Simulation summary

monoclinic barium orthothiophosphate (space group No. 14) by r2SCAN+rVV10 -> average Ba Bader charge 1.54 e, average P Bader charge 1.64 e, average S Bader charge -0.99 e
orthorhombic WO(P2O7) (space group No. 62) by r2SCAN+rVV10 -> b-axis hole effective mass 5.3 m0, hole effective mass along the a axis 8.9 m0, mh* (∥ c) 15 m0